crystal; method; remark; valence offset (film less substrate) [eV]; conduction offset (film less substrate) [eV]
CdBr2(0001) [P6_3mc] [4H polytype] grown on TlSe(100) [I4/mcm]; r2SCAN+rVV10 with HSE06 band edges; -; -2.43; 0.936
Si3Ge(110) [P-4m2] [diamond structure (100)] grown on WSe2(0001) [P6_3/mmc]; r2SCAN+rVV10 with HSE06 band edges; -; 0.592; 0.00128
Hf2N2S(0001) [P-3m1] grown on Sb2Te3(0001) [R-3m]; r2SCAN+rVV10 with HSE06 band edges; -; -0.663; 0.875
C2/c Li3TaO4(001) on Fm-3m MgS(100); r2SCAN+rVV10 with HSE06 band edges; -; -2.36; -0.0364
Ba2ZnAs2(010) [Ibam] grown on MnF2(110) [P4_2/mnm]; r2SCAN+rVV10 with HSE06 band edges; -; 3.27; -0.431
NaErS2(10-14) [R-3m] grown on Si(110) [Fd-3m], fit 2; r2SCAN+rVV10 with HSE06 band edges; 4f levels left out; -2.01; 0.0106
NaI(110) [Fm-3m] grown on KBiS2(10-14) [R-3m]; r2SCAN+rVV10 with HSE06 band edges; -; -0.501; 2.27
Ar(100) [Fm-3m] grown on AgInO2(01-12) [R-3m]; r2SCAN+rVV10 with HSE06 band edges; -; -4.99; 3.81
SnS2(0001) [P-3m1] grown on Si3N4(0001) [P6_3/m]; r2SCAN+rVV10 with HSE06 band edges; -; -1.28; -4.79
CeO2(111) [Fm-3m] grown on Ag3AsS4(010) [Pmn2_1]; r2SCAN+rVV10 with HSE06 band edges; -; -1.68; 0.212
BaTiO3(010) [Amm2] grown on CaIn2P2(10-10) [P6_3/mmc]; r2SCAN+rVV10 with HSE06 band edges; -; -3.54; -1.17
BaMoO4(001) [I4_1/a] grown on SrTiO3(100) [Pm-3m]; r2SCAN+rVV10 with HSE06 band edges; -; -1.38; 0.813
CsAuCl3(100) [I4/mmm] grown on Ca3V2O8(100) [C2/m]; r2SCAN+rVV10 with HSE06 band edges; -; 0.888; -3.27
I4/mmm Ba2ZrS4(001) on Pca21 HfO2(100); r2SCAN+rVV10 with HSE06 band edges; -; 2.16; -2.52
BaGeO3(001) [P2_12_12_1] grown on SnO2(101) [P4_2/mnm]; r2SCAN+rVV10 with HSE06 band edges; -; -0.738; 1.91
ThO2(110) [Fm-3m] grown on AlAs(110) [F-43m]; r2SCAN+rVV10 with HSE06 band edges; -; -3.29; 0.760
P21/m ZrSe3(001) on Pbca HfO2(010); r2SCAN+rVV10 with HSE06 band edges; -; 2.28; -2.78
MgTe2(110) [Pa-3] grown on As2Te3(001) [C2/m]; r2SCAN+rVV10 with HSE06 band edges; -; -0.225; 0.853
Sm2O2Te(102) [I4/mmm] grown on SrTiO3(100) [Pm-3m]; r2SCAN+rVV10 with HSE06 band edges; 4f levels left out; 2.49; 1.18
R3m InSe(0001) on Cmcm BaZnOS(011); r2SCAN+rVV10 with HSE06 band edges; -; -0.577; -2.83
Si(110) [Fd-3m] grown on OsAl2(101) [I4/mmm]; r2SCAN+rVV10 with HSE06 band edges; -; -0.276; -0.194
BaPdS2(010) [Cmcm] grown on GaGeTe(0001) [R-3m]; r2SCAN+rVV10 with HSE06 band edges; -; -0.278; 0.120
F-43m AlP(110) on Pnnm RuAs2(010); r2SCAN+rVV10 with HSE06 band edges; -; -0.257; 1.01
Fm-3m RbCl(110) on Pm-3m SrTiO3(110); r2SCAN+rVV10 with HSE06 band edges; -; -0.781; 2.18
ScAlN2(100) [Pmc2_1] [wurtzite (11-20)] grown on WSe2(0001) [P6_3/mmc]; r2SCAN+rVV10 with HSE06 band edges; -; 0.657; 3.45
SrS(100) [Fm-3m] grown on CdSe(110) [F-43m], fit 2; r2SCAN+rVV10 with HSE06 band edges; -; -0.910; 1.12
MgTiO3(0001) [R-3] grown on Bi2Te3(0001) [R-3m]; r2SCAN+rVV10 with HSE06 band edges; -; -1.32; 3.69
Nd2O2S(01-11) [P-3m1] grown on Si(100) [Fd-3m]; r2SCAN+rVV10 with HSE06 band edges; 4f levels left out; -2.38; 0.401
GaN(110) [F-43m] grown on BaO2(001) [I4/mmm], fit 2; r2SCAN+rVV10 with HSE06 band edges; -; -0.0501; -0.903
CaPdF6(01-12) [R-3] grown on Ta3N5(110) [Cmcm]; r2SCAN+rVV10 with HSE06 band edges; -; -3.67; -1.47
Sb2Se3(100) [Pnma] grown on Ar(100) [Fm-3m]; r2SCAN+rVV10 with HSE06 band edges; -; 5.58; -3.49
ZrCl2(0001) [R3m] grown on Si(111) [Fd-3m]; r2SCAN+rVV10 with HSE06 band edges; -; 0.346; 0.598